Computed values

In2GaAs2Sb in I-4m2 / PET-OMAD-S (machine-learned potential) (remark: without LO-TO splitting) / highest Γ-point phonon frequency 227 1/cm
LaSrN4 in C2 / GGA-PBEsol / longitudinal wave speed cL in a polycrystal 5.128 km/s / vt (polycrystal) 2.751 km/s / Debye temperature (elastic) 375.1 K
Zn2Pt in P-3m1 / r²SCAN / volume 15 A^3/atom
Lu2GeMoO8 in I-4 / GGA-PBEsol / Voigt–Reuss–Hill shear modulus 29.35 GPa / modulus of elasticity (Hill average) 83.03 GPa / C11 282.6 GPa / C12 140.6 GPa / C13 95.25 GPa
Ga2In3B2As7 in R3m / r²SCAN / ρ 5.409 g cm⁻³ / average nearest-neighbor distance ⟨dNN⟩ 2.342 angstrom / a-axis lattice constant 3.975 angstrom / cell parameter along the c axis 69.34 angstrom / average As-site bond length (first coordination sphere) 2.429 angstrom
hcp gold in P6_3/mmc, +1% [11-20] uniaxial strain, lateral dimensions fixed / r2SCAN+D3(BJ) (remark: doubtful: the k-mesh, or the interpolation on it, may be too coarse) / ΔE vs. the undeformed cell 1.316 meV per atom / uniaxial stress σ (positive in tension) 2.381 GPa
Cu2HfY in P4/mmm, at the lattice parameters of YHfZn2 / r²SCAN / DOS within ~0.2 eV of EF 0.913 states/eV per atom / Fermi-surface average of vF 3.014 10⁵ m/s / Drude ħω_p (rms average over x, y and z) 4.034 eV / Drude ħω_p (ab-plane component) 4.534 eV / Drude ħω_p (c-axis component) 2.779 eV / direction-averaged ρλ 13.16 10⁻¹⁶ Ω m²
Cd3Ca2Se4Te in Cm / HSE / minimum first-shell distance around Cd 2.701 angstrom / maximum distance from Cd to its first-shell neighbors 3.033 angstrom
Hf3Si3N8 in R-3m / GGA-PBEsol / bulk modulus 240 GPa
SnTi3 in Pm-3m, biaxial ε∥ = +0.8%, (001) plane / PET-OMat-S (machine-learned potential) / volume 18 A^3/atom
CdSr2O3 in I4/mmm, at 16 gigapascals / GGA-PBEsol / a-axis lattice constant 3.411 angstrom / cell parameter along the c axis 14.19 angstrom / ρ 6.750 g cm⁻³ / average nearest-neighbor distance ⟨dNN⟩ 2.301 angstrom / minimum first-shell distance around Cd 2.294 angstrom / maximum distance from Cd to its first-shell neighbors 2.412 angstrom
HgAgCuSiTe4 in I-4 / r²SCAN / bulk modulus 49 GPa